Calculated properties

Within GFN1-xTB (tight binding), ordered In0.75Ga0.25N in Pm, no. 6 (+1.6% uniaxial strain along [010]) is found to have an energy relative to the unstrained structure of 1.189 meV per atom and an axial stress under uniaxial loading (tensile positive) of 1.467 GPa.
Within PET-OMAD-S (machine-learned potential), PbF2 in Fm-3m (+3% biaxial strain in the (111) plane) is found to have an energy relative to the unstrained structure of 7.698 meV per atom and an average of the two in-plane principal stresses (tension taken as positive) of 2.461 GPa.
ordered Si0.125Ge0.875 in P-43m, no. 215 (-1.6% biaxial strain in the (111) plane) was studied in PET-OMAD-S (machine-learned potential), where its energy relative to the unstrained structure equals 5.537 meV per atom and its average of the two in-plane principal stresses (tension taken as positive) equals -2.552 GPa.
Within MACE-MPA-0 (machine-learned potential), Ni7PdSi8 in Cm, no. 8 (-3% biaxial strain in the (001) plane) is found to have an energy relative to the unstrained structure of 17.81 meV per atom and an average of the two in-plane principal stresses (tension taken as positive) of -7.822 GPa.
Within PET-OMAD-S (machine-learned potential), BiIn in Pmmn, no. 59 (-2% biaxial strain in the (001) plane) is found to have an energy relative to the unstrained structure of 6.461 meV per atom and an average of the two in-plane principal stresses (tension taken as positive) of -1.849 GPa.
BaSrW2O8 in I-4 (+1.5% biaxial strain in the (001) plane) was studied in PBEsol, where its energy relative to the unstrained structure equals 2.124 meV per atom and its average of the two in-plane principal stresses (tension taken as positive) equals 1.750 GPa.
Within PBEsol, GaAlIn2O6 in R3, no. 146 (+0.8% biaxial strain in the (0001) plane) is found to have an energy relative to the unstrained structure of 1.737 meV per atom and an average of the two in-plane principal stresses (tension taken as positive) of 3.147 GPa.
Within MACE-MPA-0 (machine-learned potential), InSc3O6 in R3, no. 146 (-2.4% uniaxial strain along [0001]) is found to have an energy relative to the unstrained structure of 4.319 meV per atom and an axial stress under uniaxial loading (tensile positive) of -4.598 GPa.
Al16Co7Zr6 in Fm-3m, no. 225 (+1% uniaxial strain along [001]) was studied in EAM (force field), where its energy relative to the unstrained structure equals 0.152 meV per atom and its axial stress under uniaxial loading (tensile positive) equals 0.327 GPa.
Co3VN in Pm-3m, no. 221 (+0.5% biaxial strain in the (001) plane) was studied in PET-OMat-S (machine-learned potential), where its energy relative to the unstrained structure equals 0.753 meV per atom and its average of the two in-plane principal stresses (tension taken as positive) equals 2.220 GPa.
beta-InSe in P63/mmc, no. 194 (-0.8% biaxial strain in the (0001) plane) was studied in r2SCAN+D4, where its energy relative to the unstrained structure equals 1.026 meV per atom and its average of the two in-plane principal stresses (tension taken as positive) equals -0.695 GPa.
Within Tersoff (force field), Ge5Si in Imm2, no. 44 (-3% uniaxial strain along [100]) is found to have an energy relative to the unstrained structure of 8.988 meV per atom and an axial stress under uniaxial loading (tensile positive) of -4.255 GPa.